{"formula": "CdThNAs", "sg": "R-3m", "case": "+1.5% strain along [11-20], no Poisson relaxation", "xc": "SevenNet-0+D3(BJ) (machine-learned potential)", "energy relative to the unstrained cell [meV/atom]": 1.884, "uniaxial stress, positive in tension [GPa]": 1.921}
{"formula": "Al2PAs", "sg": "R-3m", "case": "(0001) biaxial strain, ε = +2.4%", "xc": "GFN1-xTB (tight binding)", "energy relative to the unstrained cell [meV/atom]": 7.169, "mean in-plane stress, positive in tension [GPa]": 2.990}